r²SCAN ΔSCF on r²SCAN+rVV10 geometries gives a surface Hf atom (bonded to 6 O, and to F of the adsorbate; 1.0 Å below the adsorbate-free surface's top heavy atom; one of 2 alike) beside intact adsorbed MoF6 on pristine monoclinic HfO2(001) (coverage 0.95 × 10¹⁴ cm⁻²) (remark: its lab check passed, but had no case like this; the surface is metastable, as it has a lower form; partly dissociated, with a bond stretched by over 18%; at best metastable, as a reacted form is lower; a bond of the surface opens; less sure for a transition metal in a compound) a Hf 4f7/2 CLS relative to the substrate component of -0.01 eV, a Hf 4f7/2 initial-state shift vs. the substrate line of -0.17 eV and a Hf 4f7/2 XPS shift due to final-state effects, measured from the substrate's own peak of 0.16 eV.
r²SCAN ΔSCF on r²SCAN+rVV10 geometries gives a Hf atom (bonded to 4 N, and to O of the surface) of intact adsorbed Hf(NEtMe)4 on OH-terminated amorphous InGaZnO4 (6.9 OH nm⁻²) (coverage 0.43 × 10¹⁴ cm⁻²) (remark: not checked against measurements; one small patch, and a learned potential made the glass; the surface is metastable, as it has a lower form; at best metastable, as a reacted form is lower; less sure for a transition metal in a compound) a Hf 4f7/2 core-level shift (CLS) referenced to Hf coordinated by 4 N in the free Hf(NEtMe)4 molecule of 0.07 eV, a Hf 4f7/2 initial-state shift vs. Hf bonded to 4 N in gas-phase Hf(NEtMe)4 of 0.87 eV and a final-state relaxation contribution to the Hf 4f7/2 XPS shift relative to Hf bonded to 4 N in the gas-phase Hf(NEtMe)4 molecule of -0.80 eV.
PBEsol ΔSCF on r²SCAN+rVV10 geometries predicts that a Hf atom (in C8H20HfN2; bonded to 2 N, and to 2 O of the surface) of the adsorbed product of the step O-Hf(NEt2)3* + H → O-Hf(NEt2)2* + HNEt2 (earlier: Hf(NEt2)4 binds at O-H and loses NEt2 as HNEt2) on (101) face of alpha-cristobalite SiO2 carrying 4.9 hydroxyls per square nanometre as single silanols (coverage 0.61 × 10¹⁴ cm⁻²) (remark: not checked against measurements; the product may have lower forms; about the mean of a spin-split line; less sure for a transition metal in a compound) has a core-level Hf 4f7/2 binding-energy shift (relative to Hf bonded to 4 N in gaseous Hf(NEt2)4) of 0.55 eV.
HSE06 ΔSCF on r²SCAN+rVV10 geometries predicts that a Hf atom (in C9H24HfN3; bonded to 3 N, and to 2 Cl and O of the surface) of the adsorbed product of the step O-H* + Hf(NEtMe)4 → O-Hf(NEtMe)3* + HNEtMe on α-Al2O3(0001) with mixed termination after chlorination, 5.1 terminal Cl and 5.1 bridging OH per square nanometre (coverage 0.73 × 10¹⁴ cm⁻²) (remark: not checked against measurements; the product may have lower forms; less sure for a transition metal in a compound) has a Hf 4f7/2 core-level shift (CLS) referenced to Hf coordinated by 4 N in the free Hf(NEtMe)4 molecule of 3.62 eV.